DFT (LDA) predicts that rubidium lead trichloride in #221 (pressure: 2 GPa) has a lowest zone-centre optic mode frequency (negative when imaginary) of -50.82 cm⁻¹.
PET-OMat-S (machine-learned potential) gives barium zirconium sulfide in #194 a lowest zone-centre optic mode frequency (negative when imaginary) of -108.4 cm⁻¹.
DFT-PBE gives magnesium germanium nitride in #156 a lowest zone-centre optic mode frequency (negative when imaginary) of 161.4 cm⁻¹.
MACE-MPA-0 (machine-learned potential) predicts that InAlPAs in R3m (+2.25% shear strain between [1-100] and [0001]) has a lowest zone-centre optic mode frequency (negative when imaginary) of 78.10 cm⁻¹.